Calculated properties

| Crystal | Case | Functional | Remark | Ru Bader charge (ground state) [e] | Final-state Bader charge of Ru, including the core-hole charge [e] |
|---|---|---|---|---|---|
| O-precovered Ru(0001) (0.25 ML, hcp sites, 2×2) | surface Ru atom (bonded to 9 Ru, and to O of the adsorbate; 1.1 Å below the adsorbate-free surface's top heavy atom) beside intact adsorbed MoOCl4, at a coverage of 0.99/nm² | r2SCAN on r2SCAN+rVV10 geometries | at best metastable, as a reacted form is lower | 0.19 | -0.11 |